Computed values

formula & system & theory & remark & nuclear quadrupole coupling constant C_Q of ¹⁷O [MHz] \\
\hline
amorphous InGaO_x (In/Ga = 1/2) & O atom (bonded to 2 In and 2 Ga; 3.71 Å from the defect) at an O vacancy holding one H (charge -1; as H on metal; the missing O was bonded to 4 In; nearest metals In at 2.0 Å, In at 2.1 Å, In at 2.2 Å, In at 2.8 Å and Ga at 3.3 Å) & LAK on r²SCAN geometries & such values missed their lab check; a learned potential made the glass; metals trap two of the electrons, and in HSE06 such forms are almost never as stable as charge +1 & 2.93 \\